Calculated properties

According to PBE, PbGa (Pm-3m) has a cell volume per atom of 25.8 Å3/atom.
According to PBE+U, BaFeSiO4 (Pnma) has a maximum spin magnetic moment on a single atom of 3.740 μB.
At the PBEsol level, In3Al4P3As4 (R3m) ((0001) biaxial strain, ε = +1.6%) shows a cell volume per atom of 24.5 Å3/atom.
At the r2SCAN level, Al4N3F3 (C2) ((001)-plane biaxial strain: +2%, cell clamped out of plane) shows a hole conductivity effective mass (directional harmonic mean) of 2.203 m_0, a ΔE vs. the undeformed cell of 8.471 meV/atom and an average in-plane stress (σxx + σyy)/2 (tensile > 0) of 6.921 GPa.